Calculated properties

1. Mn6FePd (space group Pm-3): PET-OMat-S (machine-learned potential) (remark: not the ground state; without LO-TO splitting) highest zone-center phonon frequency 270 cm⁻¹
2. AlBN2 (space group P-6m2): PET-MAD-S 1.6+D3(BJ) (machine-learned potential) (remark: without LO-TO splitting) highest zone-center phonon frequency 1255 cm⁻¹